* low-density non-crystalline InGaZnO4 (mass density 5.53 g/cm³), O atom (bonded to 2 Ga and 1 Zn at 1.83 to 2.09 Å), pristine, quenched model 3: DFT (r2SCAN) (remark: such values missed their lab check; a learned potential made the glass) ¹⁷O QCC (C_Q) 4.00 MHz, EFG asymmetry parameter η 0.70